Compound & Case & Theory & Remark & Pseudocubic short-axis length [angstrom] & Pseudocubic lattice parameter b$_{pc}$, with a$_{pc}$ ≤ b$_{pc}$ ≤ c$_{pc}$ [angstrom] & Longest edge of the pseudocubic cell [angstrom] \\
\hline
non-polar orthorhombic (Pbcn) Hf0.5Zr0.5O2 with Ce on 6.25% of the cation sites & clamped to the polar phase's (111) plane at +2% biaxial strain, in its own lowest orientation, one quasi-random Hf15Zr15Ce2O64 cell & DFT (PBEsol) & not checked against measurements & 5.057 & 5.214 & 5.527 \\
monoclinic (P21/c) ZrO2 with Mg on 3.12% of the cation sites and compensating vacancies on 1.56% of the O sites & clamped to the polar phase's (001) plane at -1% biaxial strain, in its own lowest orientation, one quasi-random Zr31MgO63 cell & DFT-LDA & not checked against measurements & 4.964 & 5.151 & 5.287 \\
tetragonal (P42/nmc) phase of ZrO$_2$ doped with Y on 6.25% of cation sites, with 1.56% of the O sites vacant for charge compensation & clamped to the polar phase's (001) plane at +2% biaxial strain, in its own lowest orientation, one quasi-random Zr30Y2O63 cell & DFT (PBEsol) & not checked against measurements; the tetragonal cell is distorted, and is tetragonal only on average & 5.093 & 5.167 & 5.371 \\
monoclinic (P21/c) Hf0.5Zr0.5O2 with Te on 12.5% of the cation sites & stress-free, one quasi-random Hf14Zr14Te4O64 cell & DFT (PBEsol) & not checked against measurements & 5.156 & 5.196 & 5.351 \\
tetragonal ZrO$_2$ in P42/nmc with Y at 12.5% and Ge at 6.25% of the cation sites and O vacancies at 3.12% of the O sites for charge neutrality & stress-free, one quasi-random Zr26Y4Ge2O62 cell & HSE06 hybrid DFT & not checked against measurements; the tetragonal cell is distorted, and is tetragonal only on average & 5.103 & 5.129 & 5.151 \\
Ti-alloyed polar Pca2₁ HfO$_2$ with Ti on 6.25% of cation sites & clamped to the polar phase's (111) plane at 0% biaxial strain, in its own lowest orientation, one quasi-random Hf30Ti2O64 cell & r2SCAN+rVV10 & not checked against measurements & 4.996 & 5.027 & 5.224 \\
ZrO$_2$:Sc,Mo (6.25 and 3.12 cat%, respectively) in the monoclinic P21/c phase & stress-free, one quasi-random Zr29Sc2MoO64 cell & DFT (PBEsol) & not checked against measurements & 5.117 & 5.200 & 5.288 \\
tetragonal (P42/nmc) HfO$_2$ co-doped with 12.5 at.% Sc and 12.5 at.% Ta (cation basis) & stress-free, one quasi-random Hf24Sc4Ta4O64 cell & DFT (PBEsol) & not checked against measurements; the tetragonal cell is distorted, and is tetragonal only on average & 5.040 & 5.043 & 5.184 \\